Simulation summary

compound, symmetry, theory, result, experimental value
SnZnPt, "F-43m, cubic", PBEsol, ρ 10.88 g/cm^3; electronic density of states at the Fermi level N(E_F) 0.38 per eV per atom, -
sulvanite Cu3NbS4, P-43m, r2SCAN, ρ 4.14 g/cm^3; energy above the convex hull of competing phases -70 meV atom⁻¹; cohesion energy 4.46 eV/atom, -
HgTl3Bi, Cmmm, r2SCAN+rVV10, ρ 11.69 g/cm^3; energy above the convex hull of competing phases 17 meV atom⁻¹; cohesion energy 2.09 eV/atom; electronic density of states at the Fermi level N(E_F) 0.38 per eV per atom, -
lutetium sulfide, "Pnma, orthorhombic", r2SCAN+rVV10, ρ 7.39 g/cm^3; energy above the convex hull of competing phases 27 meV atom⁻¹; cohesion energy 5.99 eV/atom, "Lu2S3 (rhombohedral, R-3c): density 6.26 g/cm³ (298 K)"
AlAcSi, "I4₁md, tetragonal", r2SCAN, ρ 6.21 g/cm^3; energy above the convex hull of competing phases -35 meV atom⁻¹; cohesion energy 4.57 eV/atom; electronic density of states at the Fermi level N(E_F) 0.20 per eV per atom, -
Sc₂BaF₈, "Amm2, orthorhombic", r2SCAN, ρ 3.09 g/cm^3; energy above the convex hull of competing phases 77 meV atom⁻¹; cohesion energy 5.75 eV/atom, -
Cd₂CaP₂, "P-3m1, trigonal", r2SCAN, ρ 4.84 g/cm^3; energy above the convex hull of competing phases -102 meV atom⁻¹; cohesion energy 2.92 eV/atom, "density 4.87 g/cm³ (CaAl2Si2 type, X-ray density, X-ray diffraction)"
cesium telluride, "Pnma, orthorhombic", r2SCAN, ρ 4.09 g/cm^3; cohesion energy 2.45 eV/atom, density 4.3 g/cm³ (pycnometric)